Simulation summary

Compound & System & Functional & Remark & log10 of the lowest-barrier hop rate per second, charge +1, F moving to another site, at 100 °C & log10 of the lowest-barrier hop rate per second, charge +1, F moving to another site, at 250 °C & log10 of the lowest-barrier hop rate per second, charge +1, F moving to another site, at 400 °C \\
\hline
F on O's site in amorphous InGaZnO4 (cooled at 3 K/ps) & mean over sites & DD-PBE0 + transition-state theory with r²SCAN prefactors & a learned potential made the glass; not checked against measurements; a lower hop is often missed; one hop doesn't show how mobile it is & -8.7 & -2.4 & 1.1 \\